Simulation summary

| formula | system | functional | remark | factor by which the forward reaction is faster with hydrogen than with deuterium at 125 °C | factor by which the forward reaction is faster with hydrogen than with deuterium at 400 °C | deuterium kinetic isotope effect (k<sub>H</sub>/k<sub>D</sub>) for the backward reaction at 125 °C | deuterium kinetic isotope effect (k<sub>H</sub>/k<sub>D</sub>) for the backward reaction at 400 °C |
|---|---|---|---|---|---|---|---|
| regular Si–Si pair bond in the near-interface region of Si<sub>4</sub>O<sub>5</sub>N<sub>2</sub> on Si(001) | 1.0 Å into the Si from interface 1, total charge 0, reaction: Si-Si + HF → Si-F + H-Si | r2SCAN + harmonic transition-state theory | one path at one site in one model; only H's modes are counted; no tunnelling; not checked against measurements | 4.1 | 2.5 | 2.0 | 1.6 |